Simulation summary

formula; case; functional; remark; result
a-Al2O3 with OH coverage of 7.2 nm⁻²; "F atom (bonded to Mo; accepting an H bond from O; F-Mo 1.95 Å) of intact adsorbed MoF6, at a coverage of 0.90/nm²"; HSE06 ΔSCF on r2SCAN+rVV10 geometries; "not checked against measurements; one small patch, and a learned potential made the glass; the surface is metastable, as it has a lower form; includes a rearrangement of the slab; at best metastable, as a reacted form is lower; a bond of the surface opens"; core-level F 1s binding-energy shift (relative to F bonded to Mo in gaseous MoF6) -3.67 eV
amorphous SiO2 with 4.1 OH per nm²; F atom (bonded to Si of the surface) of reacted WF6 (split into F5W (on O) and F (on Si)), coverage 0.69 per nm²; HSE06 ΔSCF on r2SCAN+rVV10 geometries; "not checked against measurements; one small patch, and a learned potential made the glass; the surface is metastable, as it has a lower form; other products may be lower"; core-level F 1s binding-energy shift (relative to F bonded to W in gaseous WF6) -0.98 eV